Calculated properties

Q: What does BEEF-vdW give for monoclinic In₂Sb₂TeSe₅ (Pm) (remark: doubtful: the reference from which the result counts may be unsound)?
A: The energy of mixing from InSbTe3 and InSbSe3 in the R3m structure is 15.50 meV/atom.

Q: What does HISS give for In2Sb2Te5Se (Pm) (remark: doubtful: it includes the strain energy of another functional's geometry)?
A: The energy of mixing from InSbTe3 and InSbSe3 in the R3m structure is -1.045 meV/atom.